According to SevenNet-l3i5 (machine-learned potential), Zn3AuPt4 in Fmmm has a volume of 15.2 A^3/atom. At the PET-MAD-S 1.6 (machine-learned potential) level, Pt2La2Si3Ge in Amm2 shows a volume of 20.0 A^3/atom. According to DFT-HSE06, Cu2Cs2SSe in Amm2 has a volume of 36.3 A^3/atom. At the PET-OMat-S (machine-learned potential) level, GaIn4Te3Se2 in R-3m shows a volume of 28.1 A^3/atom. According to DFT-r2SCAN, CsRh2As2 in I4/mmm has a volume of 24.0 A^3/atom. At the DFT-PBEsol level, Co3PdZr2Si4 in C222 shows a volume of 13.7 A^3/atom. At the GAM level, SrRh2Ga2 in Fddd (remark: doubtful: it relaxed to a cell whose proportions differ from the given one's by over 8%) shows a volume of 21.2 A^3/atom. At the DFT-HSE06 level, Fr4Mg2Se3S in Cm shows a volume of 38.3 A^3/atom.